Calculations on AlN:Te (P63mc, [Te] = 3.0×10²¹ cm⁻³, 6.25% of N sites) (periodic dopants in charge state q = 0, undoped lattice parameters from r2SCAN, w/o SOC) with HSE06 on r²SCAN geometries (remark: not checked against measurements; the structure may be peculiar to so small a cell) yield a theoretical average energy above E_V of the second-lowest minority-spin defect band in the gap of 0.90 eV, a theoretical lowest energy of the second-lowest minority-spin intragap impurity band above the VB edge of 0.17 eV, a theoretical upper edge of the second-lowest minority-spin in-gap impurity band relative to the VBM of 1.43 eV, a filling of the second-lowest minority-spin dopant-induced band in the gap of 100 %, an on-site Te weight of the second-lowest spin-minority impurity band within the band gap of 48 % and a neighbor-atom character around Te of the second-lowest in-gap impurity band in the minority-spin channel of 10 %.
Calculations on CH3N(C)CHCH(O)N(CH3)CH3(a) → CH3N(C)CHCH(O)N(CH2)CH3(a) + H(a) on the Co(0001) facet with r²SCAN+rVV10//rev-vdW-DF2 (remark: not checked against measurements) yield a reaction energy at infinite separation of the adsorbed species of 0.07 eV.
With r2SCAN meta-GGA, we obtain for a Zn atom (neighbours O at 1.89, 1.90 and 1.95 Å; nearest metal Zn at 2.83 Å; 2.84 Å from the defect) at an O vacancy (charge +2; the missing O was bonded to 4 Zn; nearest metals Zn at 2.2 Å, Zn at 2.6 Å, Zn at 2.8 Å, Ga at 3.1 Å and Zn at 3.3 Å) in amorphous Ga-Zn mixed oxide with a molar Ga-to-Zn ratio of 1:2 (remark: such values missed their lab check; a learned potential made the glass; includes a lasting rearrangement of the glass) an electric quadrupole interaction constant C_Q(⁶⁷Zn) of 44.8 MHz and an asymmetry parameter η of the electric field gradient tensor of 0.21.
Calculations on an O vacancy in the near-interface region of SiO2 on polar-face Al0.25Ga0.75N (4.7 Å into amorphous SiO2 from interface 2 (N face, (000-1), of Al0.25Ga0.75N), site bonded to 2 Si, E_F at the Al0.25Ga0.75N VBM, relative to O2 molecules) with HISS (remark: one site in one model; not checked against measurements) yield a defect formation energy in charge state 0 of 5.62 eV.
With LAK ΔSCF on r²SCAN geometries, we obtain for the O atom (of those within 4 Å) whose 1s level changes most at an O vacancy (charge +2) in amorphous In-Ga mixed oxide with a molar In-to-Ga ratio of 1:2 (remark: not checked against measurements; a learned potential made the glass; some sites include a lasting rearrangement of the glass) an O 1s XPS BE shift variability between sites (1 SD, n = 37) of 0.43 eV.
With optB88-vdW//rev-vdW-DF2, we obtain for decomposition of adsorbed Al(CH3)3 to adsorbed Al(CH3)2 and adsorbed CH3 on Ru(0001) with 5.9 preadsorbed Cl atoms per nm² (supercell area of 1.02 nm²) (remark: the same calculation in rev-vdW-DF2 missed its lab check on clean surfaces' barriers) an E_a from the adsorbed reactant of 0.12 eV and an E_TS relative to the gas-phase reactant of -1.15 eV.
With RPBE//r²SCAN+rVV10, we obtain for the etch step (*Ge)2(*SiH)Ge• + C2F6(g) → (*Ge)2(*SiH)GeF + CF3(CF2)(g) (the dangling bond taking F from C2F6) on Si0.5Ge0.5(100)-2×1 with one H saturating the dangling bond of each dimer atom (cell area 1.22 nm²) (remark: not checked against measurements; one random arrangement of the alloy) a reactant adsorption energy (negative if bound) of 0.13 eV, a ΔE_rxn with reactants and products at infinite separation of 0.40 eV, a ΔE (separated reactants → adsorbed products) of 0.54 eV and an energy required to desorb the volatile reaction product of -0.14 eV.
Calculations on the (Zr_La + Al_La) complex in A-type lanthanum oxide (charge +1, atom: Zr with 6 O at 2.11 to 2.22 Å, part of the defect) with PBEsol ΔSCF on r²SCAN geometries (remark: such values missed their lab check, which had only other elements) yield a Zr 3d binding energy minus that of zirconium substituting for lanthanum in charge state +1 of -0.02 eV.